Calculated properties

Compound; Symmetry; System; Method; Remark; Result; experiment
Sn4S2OSe3Te2; Pm; -; r²SCAN; doubtful: it includes the strain energy of another functional's geometry; ΔE_mix vs. Pm Sn₄S₃Se₃Te₂ and Pm Sn₄O₃Se₃Te₂ 25.14 meV atom⁻¹; -
Ba₂Ca₇; #162; -; OFR2; -; theoretical Eg 0.0 eV; -
Sc₆CoTe₂; #189; neutral Co self-interstitial, 27-atom cell; PBEsol; -; electronic density of states near the Fermi level (within about 0.4 eV) 0.893 states/eV per atom; -
Pt₂PdNi₄; #160; -; r²SCAN; -; "electronic density of states near the Fermi level (within about 0.2 eV) 0.743 states/eV per atom; spin polarization near the Fermi level -56.32 %; maximum site-projected spin moment 1.085 μ_B"; -
cristobalite silicon(IV) oxide (101); #92; 12.3 Å film; HSE06; -; theoretical Eg 7.3 eV; bulk SiO2 (amorphous, fused silica): band gap = 9.0 eV (298 K)
BeZnS₂; #8; -; HSE06; -; "length of lattice vector a 6.293 Å; b 3.633 Å; lattice constant c 6.332 Å; calculated density 3.369 g/cm^3; mean NN distance 2.162 Å; cell angle beta (conventional cell) 109.4 deg"; -
USeO₅; #11; N substitutional on O (site 1 of 3), 1 in 20; rVV10; -; "length of lattice vector a 4.277 Å; b 9.486 Å; lattice constant c 5.327 Å; mean nearest-neighbor distance dNN of the dopant site 1.832 Å; relative change in mean atomic volume 0.125 %"; -
Si₃C₄; #44; B substitutional on C (site 6 of 8), 6.25% B; vdW-DF2; -; electronic density of states near the Fermi level (within about 0.4 eV) 0.020 states/eV per atom; -